Formula, Method, Length of the breaking F-H bond in the transition state [Å], "Imaginary frequency of the transition state (magnitude, rigid slab) [cm-1]", "q_ads(TS), net Bader charge [e]", E_ZPE(TS) − E_ZPE(IS) [eV]
elementary step HF* → F* + H* on the Si-terminated (011) facet of PtSi (indexed in the cell with b < a < c), rev-vdW-DF2, 1.07, 332, -0.20, -0.07
the reaction HF* → F* + H* on Ir(111), rev-vdW-DF2, 1.31, 984, -0.29, -0.12